First-principles data

Compound	System	Functional	Remark	Principal ¹¹B hyperfine coupling constant of smallest magnitude [MHz]	Intermediate-magnitude principal value of A(¹¹B) [MHz]	¹¹B principal hyperfine component Azz (largest in magnitude) [MHz]	Part of the ¹¹B hyperfine constant a_iso due to core-electron spin polarization [MHz]
hexagonal boron nitride	antisite boron on the nitrogen sublattice neighboring antisite boron on the nitrogen sublattice, at the measured lattice, charge +1, spin 1/2, about Cs symmetry, nucleus: B with 3 N at 1.40 to 1.43 Å, 3.83 Å from the atom with the most spin	HSE06	in a test radical the isotropic part was over 25% off the all-electron value	-2.39	-4.29	-4.30	0.42